{"compound": "gaseous MoO2Cl(NEtMe)⁺", "system": "doublet, cation of: chloro(ethylmethylamido)dioxomolybdenum", "method": "ωB97X-D3(BJ)", "remark": "the ion is at best metastable", "minimum N-Mo-O angle [deg]": 103, "largest N–Mo–O bond angle [deg]": 108, "θ(O–Mo–O) [deg]": 107}